First-principles data

BaAc₂O₄ [R3̄m] by r2SCAN+rVV10 → E_f -3.41 eV per atom
nickel dinitrate(121) surface [I4₁/a] by r2SCAN+U → surface formation energy 0.20 J/m²